| formula | symmetry | system | theory | result | experiment |
|---|---|---|---|---|---|
| B1 LiF(110) | - | 15.6 Å thick layer | GGA-PBE | CBM depth below vacuum 1.0 eV | LiF (Fm-3m): electron affinity 1 eV (nanostructure, 15 nm nanocrystalline film on Si(001), not epitaxial, (e) |
| CdMg$_2$O$_3$ | P$\bar{3}$m1 | - | HSE06@PBE | theoretical minimum vertical band gap 3.559 eV | - |
| Ta$_5$Ge$_3$ | I4/mcm | - | GGA-PBEsol | DOS within ~0.4 eV of E$_F$ 0.380 states/eV per atom | - |
| IrMn$_3$ | P6$_3$/mmc | - | GGA-PBEsol | DOS within ~0.2 eV of E$_F$ 1.108 states/eV per atom | - |